Calculations on the (100) surface of KCoMnAs2 (space group #119) (7.6 Å thin film) with PW91 (remark: doubtful: it includes the strain energy of another functional's geometry) yield a surface energy of 0.86 J/m².

Calculations on a germanium-for-aluminum substitution (next to 1 Cu and 6 Pt) in Pt3CuAl4 (space group #146) (sublattice concentration 1/16) with PBE yield a density of states within about 0.4 eV of the Fermi level of 0.242 states/eV per atom.